## gas-phase ion-pair formation e⁻ + C3H8 → nPr⁺ (rearranged) + H⁻ + e⁻, parent molecule: propane
r2SCAN-D4//ωB97X-D3(BJ) results
remark: not checked against measurements
minimum energy thermochemically required for the reaction at 0 K: 10.63 eV

## gas-phase ion-pair formation e⁻ + SiMe(NCO) → Si(NCO)⁺ + CH3⁻ + e⁻
CCSD(T)//ωB97X-D3(BJ) results
remark: not checked against measurements
minimum energy thermochemically required for the reaction at 0 K: 9.97 eV

## gas-phase dissociative ionization e⁻ + SnMe(SiH3) → SnMe + SiH3⁺ + 2 e⁻
B2GP-PLYP-D3(BJ)//ωB97X-D3(BJ) results
remark: not checked against measurements
minimum energy thermochemically required for the reaction at 0 K: 10.22 eV

## the gas-phase dissociative electron attachment e⁻ + HfCpBr → HfBr⁻ + Cp
CCSD(T)//ωB97X-D3(BJ) results
remark: not checked against measurements; a ground state's spin is unsure
minimum energy thermochemically required for the reaction at 0 K: 4.05 eV

## gas-phase dissociative ionization e⁻ + GaH3(PMe3) → GaH2(PMe3) + H⁺ + 2 e⁻
r2SCAN-D4//ωB97X-D3(BJ) results
remark: not checked against measurements
minimum energy thermochemically required for the reaction at 0 K: 16.93 eV

## gas-phase dissociative ionization e⁻ + SnMe3(Me-amd) → SnMe3 + Me-amd⁺ (rearranged) + 2 e⁻, Me-amd: N,N'-dimethylacetamidinato
B2GP-PLYP-D3(BJ)//ωB97X-D3(BJ) results
remark: not checked against measurements
minimum energy thermochemically required for the reaction at 0 K: 11.38 eV

## the gas-phase ion-pair formation e⁻ + SiCl3(OPh) → SiCl3⁻ + OPh⁺ + e⁻
ωB97M-V//ωB97X-D3(BJ) results
remark: not checked against measurements
minimum energy thermochemically required for the reaction at 0 K: 9.78 eV

## the gas-phase dissociative ionization e⁻ + RuF(CO)3 → Ru(CO)3 + F⁺ + 2 e⁻
r2SCAN-D4//ωB97X-D3(BJ) results
remark: not checked against measurements
minimum energy thermochemically required for the reaction at 0 K: 21.78 eV